Computed values

We ran rev-vdW-DF2 on the reaction MoCp(CO)2(NO)* + O* → Mo(CO)2(NO)* + cyclo[CH(O)CHCHCHCH]* on Mo(110) (remark: this method missed its lab check; the path may rise further; only an estimate, as no saddle converged) and found that its E_a relative to separately adsorbed reactants is 4.89 eV.